Compound, Space group, Method, Volume per atom [Å^3/atom]
Zn2CdMgS4, Cm, HSE06, 21.9